Simulation summary

[revPBE] CuAu₂Pt₃, thin (100)-oriented layer, about 9 Å thick, orientation given in the ordered crystal's axes, with nickel in place of the outermost gold: magnetic moment per atom = 0.2 μB per atom
[PBEsol] β-Si3N4 (P63/m), neutral N interstitial, 28-atom cell, Si-rich: defect formation enthalpy ΔHf = 7.2 eV
[PBEsol] Cd₂PI (P3m1, no. 156): G_VRH = 7.36 GPa, aggregate Young's modulus Y (VRH) = 20.32 GPa, second-order elastic constant C11 = 66.88 GPa, second-order elastic constant C12 = 36.54 GPa, second-order elastic constant C13 = 9.90 GPa, second-order elastic constant C33 = 34.40 GPa
[PBE] TiTa2W3 (P2/m), (100) surface, 11.2 Å film: specific surface energy = 3.2 J/m2